Simulation summary

I4/mcm Ta2B(101) on R-3m GeSb2Te4(0001) by r2SCAN+rVV10 (remark: this method failed a lab check: work of separation) => work of separation 2.21 J/m²
InGaO$_3$ (11-20) (P6$_3$/mmc)/gallium arsenide (110) (F-43m) junction by r2SCAN+rVV10 => work of separation 1.09 J/m², shortest distance across 1.82 Å, interface dipole -0.91 eV
ThRh$_3$ (110) (Pm-3m)/bismuth oxytelluride (103) (I4/mmm) junction by r2SCAN+rVV10 (remark: this method failed a lab check: work of separation) => work of separation 2.41 J/m²
ditantalum nitride (0001) (P-31m)/iridium (111) (Fm-3m) junction by r2SCAN+rVV10 => work of separation 6.90 J/m², shortest distance across 2.48 Å, contact potential -0.75 eV
Cmcm CaTi2O4(001) on F-43m CdTe(100) by r2SCAN+rVV10 (remark: this method failed a lab check: work of separation) => work of separation 1.21 J/m²
P21/c Ba3P14(10-1) on P63/mmc BaAgSb(10-12) by r2SCAN+rVV10 => work of separation 0.51 J/m², shortest distance across 2.52 Å, interface dipole -0.30 eV
vanadium dihydride (111) (Fm-3m)/antimony telluride (0001) (R-3m) junction by r2SCAN+rVV10 (remark: this method failed a lab check: work of separation) => work of separation 0.29 J/m²
Pm-3m SrTl(100) on Pmn21 Cu2MgSiSe4(010) by r2SCAN+rVV10 (remark: this method failed a lab check: work of separation) => work of separation 1.18 J/m²
SiGe (110) (F-43m)/magnesium titanate (01-12) (R-3) junction by r2SCAN+rVV10 => work of separation 1.18 J/m², shortest distance across 1.67 Å, interface dipole 1.69 eV
divanadium carbide (110) (ζ-Fe2N structure) with a Cu$_3$Au (111) overlayer by r2SCAN+rVV10 => work of separation 3.27 J/m², work of adhesion (at most twice the metal's surface energy) 3.26 J/m², contact angle 0 degrees, spacing 1.72 Å
P42/mnm SnO2(110) on Fm-3m Mg2Ge(110) by r2SCAN+rVV10 => work of separation 1.55 J/m², shortest distance across 1.98 Å, interface dipole 1.53 eV
magnesium (0001) (P6$_3$/mmc)/V$_3$Sn (100) (Pm-3n) junction by r2SCAN+rVV10 => work of separation 1.80 J/m², shortest distance across 2.77 Å, contact potential -0.62 eV